formula  system  theory  remark  initial-state ΔBE(Ga 1s) vs. the Ga mean in the defect-free film [eV]  Ga 1s binding energy shift in the initial-state approximation, relative to the same atom without the defect [eV]
non-crystalline In–Ga–Zn oxide with [In]:[Ga]:[Zn] = 1:4:1  Ga atom (bonded to 5 O; to 6 O without the defect; 2.40 Å from the defect) at an O vacancy (charge +2; the missing O was bonded to 1 In, 2 Ga and 1 Zn; nearest metals Ga at 1.9 Å, Zn at 2.2 Å, In at 2.3 Å, Ga at 2.4 Å and Ga at 3.5 Å)  DFT-r2SCAN  not checked against measurements; a learned potential made the glass; includes a lasting rearrangement of the glass; without the cell's charged background, about 0.2 eV higher per unit of positive charge; with the core hole its sign may differ  0.04  0.14